Simulation summary

r2SCAN+D4 gives ordered Zn0.5Cd0.25Hg0.25S0.75Se0.25 (space group Pm) an effective mass of electrons of 0.12 mₑ.
r²SCAN predicts that ordered PtAs0.5P1.5 (space group P2_1) has an effective mass of electrons of 0.19 mₑ.
GGA-PBEsol gives CaCuBiTe3 (calcium copper bismuth telluride) (space group P2_1/m) (remark: doubtful) an effective mass of electrons of 0.29 mₑ.
DFT-LDA predicts that Na2LiAgBe4Sb4 (space group C2/m) has an effective mass of electrons of 0.39 mₑ.
rSCAN gives Be4SeO3 (space group P-43m) an effective mass of electrons of 0.44 mₑ.
DFT-LDA gives Na8Se3O (space group Pm-3m) an effective mass of electrons of 0.23 mₑ.
DFT-LDA gives KSrHgBi intermetallic (space group F-43m) an effective mass of electrons of 0.19 mₑ.
rMGGAC predicts that BiSeO (space group I4/mmm) has an effective mass of electrons of 0.30 mₑ.
r²SCAN gives ordered LiZnAs0.25P0.75 (space group Cm) (remark: doubtful) an effective mass of electrons of 0.22 mₑ.
r²SCAN gives LiCd2InS4 (space group I-42m) an effective mass of electrons of 0.23 mₑ.
GGA-PBEsol predicts that CoAg3C6As6 (space group P-31m) has an effective mass of electrons of 0.86 mₑ.
r²SCAN gives NaBaAs (sodium barium arsenide) (space group P4/nmm) an effective mass of electrons of 0.35 mₑ.